DFT-HSE06 run on adsorbed Ni atom on free-standing monolayer 2H-MoS2 under 2% biaxial compressive strain (remark: such sites, shapes and spins missed their lab check) finished: Ni height above the top atomic layer in charge state 0 = 1.00 Å, net Bader charge of Ni in the 0 charge state = 0.32 e, μ_spin, net, at charge -1 = 1 μ_B, nearest-neighbour Ni–S distance in charge state -1 = 2.09 Å, Ni height above the top atomic layer in charge state -1 = 1.04 Å, net Bader charge of Ni in the -1 charge state = 0.24 e